RPBE run on a Si dangling bond (backed by two C and one N) near the interface of nitrided SiO2 on 4H-SiC(11-20), 0.6 Å into the 4H-SiC from interface 1, total charge 0, reaction: Si-H + HCl → Si-Cl + H2 (remark: one path at one site in one model; not checked against measurements) finished: E(initial) w.r.t. isolated passivated site (q = 0) + gas-phase HCl = 2.36 eV, transition state (TS) energy with the non-interacting neutral passivated defect and HCl gas molecule as the reference = 2.89 eV, product-state energy referenced to the isolated neutral passivated defect and gaseous HCl = 1.3 eV, ΔE(∞), reactants and products each at infinite separation = 0.00 eV